Within HISS, an In-on-Hf substitution (In_Hf) in polar orthorhombic hafnia [Pca21] (net spin 1 μB at charge 0 and 0 μB at charge -1) (remark: the same atoms are lower as another defect; such values missed their lab check) is found to have a photon energy of vertical emission on electron capture at charge 0, if radiative of 4.42 eV and a vertical optical transition energy for hole ionization at q = 0 of 2.54 eV.

An S atom (in FeHS; bonded to H and Fe; accepting an H bond from O) of the adsorbed product of the step O-Fe(C5H5)* + H2S → O-Fe(SH)* + CpH (earlier: FeCp2 binds at O-H and loses Cp as CpH) on SiO2(101) (α-cristobalite, single SiOH: 4.9 nm⁻²) (coverage 0.61 per nm²) was studied in r2SCAN on r2SCAN+rVV10 geometries (remark: the product may have lower forms), where its ground-state partial charge on S from Bader analysis equals -0.50 e.

Within optB88-vdW on rev-vdW-DF2 geometries, an ordered monolayer of the alcohol C10H5F17O (R-OH → RO* + ½ H2, R = 1H,1H,2H,2H-perfluorodecyl) on bare Cu(111) (3.04 molecules per nm², 1 per cell) (remark: this kind of calculation missed its lab check; such changes were mostly too negative; noisy by about 0.05 eV) is found to have a work function difference (coated minus uncoated) of -0.17 eV.

Within DFT-HSE06, the N-Al pair (N_O–Al_Sc) in bixbyite scandia (in its lowest form at each charge) (remark: the supercell may bias an open shell's anisotropy; not checked against measurements) is found to have a P_min (q = 0), lowest principal value of the elastic dipole tensor P_ij (P > 0 for expansion) of -8.4 eV, a second-largest principal component of the elastic dipole tensor for charge state 0 (positive if the defect expands the lattice) of -7.5 eV and a P_1 in the 0 charge state (elastic dipole principal values ordered P_1 ≥ P_2 ≥ P_3, positive for dilatation of the crystal) of -4.0 eV.

Within r2SCAN + harmonic transition-state theory, a near-interface As dangling bond in Al2O3/In0.5Ga0.5As(110) with two As-Ga back bonds and one As-In back bond (1.1 Å into the In0.5Ga0.5As from interface 2, the lower (110) face of In0.5Ga0.5As against Al2O3, total charge -1, reaction: As-H + H in a bond of the channel → bare As + H2) (remark: one path at one site in one model; the products have a lower arrangement; only H's modes are counted, with one too many at the saddle; no tunnelling; not checked against measurements) is found to have a reverse H/D kinetic isotope effect at 125 °C of 2.9 and a reverse H/D kinetic isotope effect at 400 °C of 1.9.

An O atom (bonded to 2 In and 1 Ga; 3.83 Å from the defect) at an O vacancy holding one H (charge -1; as H on metal; the missing O was bonded to 3 In; nearest metals In at 1.7 Å, In at 1.7 Å, In at 2.2 Å, Zn at 3.1 Å and Zn at 3.3 Å) in low-density amorphous InGaZnO4 (4.75 g/cm³) was studied in DFT-r2SCAN (remark: not checked against measurements; a learned potential made the glass; it may ionize in a larger cell; metals trap two of the electrons, and in HSE06 such forms are almost never as stable as charge +1; without the cell's charged background, about 0.2 eV higher per unit of positive charge; with the core hole its sign may differ), where its initial-state ΔBE(O 1s) vs. the O mean in the defect-free film equals -0.33 eV and its ΔE_B(O 1s, initial state) with respect to the same site in the defect-free cell equals 0.11 eV.

Within DD-RSH-CAM, an Er-on-Al substitution (Er_Al) in tetragonal InAlP2 [P-4m2] is found to have a nearest-neighbour distance d_NN of Er (neighbour: P), charge 0 of 2.67 Å and an Er displacement from the ideal lattice site, charge state 0 of 0.01 Å.

The Zr-Ga pair (Zr_Al–Ga_Al) in alpha-aluminum oxide [R-3c] (charge -1) was studied in DFT-r2SCAN, where its average partial charge from Bader analysis of 3 oxygen atoms 1.9 Å away from the defect center equals -1.55 e, its average partial charge from Bader analysis of 2 oxygen atoms 2.6 Å away from the defect center equals -1.59 e, its Bader effective charge of an individual O atom at a distance of 2.7 Å from the defect center equals -1.59 e, its average partial charge from Bader analysis of 2 aluminum atoms 2.9 Å away from the defect center equals 2.52 e, its average partial charge from Bader analysis of 3 oxygen atoms 3.1 Å away from the defect center equals -1.62 e and its average partial charge from Bader analysis of 3 aluminum atoms 3.1 Å away from the defect center equals 2.52 e.